Compound & Symmetry & Theory & Magnetic moment per atom [Bohr magnetons per atom] \\
\hline
orthorhombic SrHg₂Sb & Cmcm & r2SCAN & 0.00 \\
tetragonal La₃AcTe₂ & I4mm & r²SCAN+rVV10 & 0.00 \\
orthorhombic LiTaCoH₅ & Imm2 & r2SCAN & 0.25 \\
hexagonal CeNiZn & P-62m & r2SCAN & 0.15 \\
PbCl2-type ThS2 & Pnma & r2SCAN & 0.00 \\
β-Na₂ThF₆ & - & r2SCAN & 0.00 \\
Ni3Si8 & Pm-3m & PBEsol & 0.00 \\
Lu4Nb3VO16 & C2 & r²SCAN+rVV10 & 0.00 \\
tetragonal ordered YOI₀.₅Br₀.₅ & P4mm & r²SCAN+rVV10 & 0.00 \\
tetragonal ordered PtCd₀.₅Zn₀.₅ & P4/mmm & r2SCAN & 0.00 \\
rhombohedral Pb₂MgWO₆ & R-3 & r2SCAN & 0.00 \\
orthorhombic LiMgSn₄ & Pmmm & r2SCAN & 0.00 \\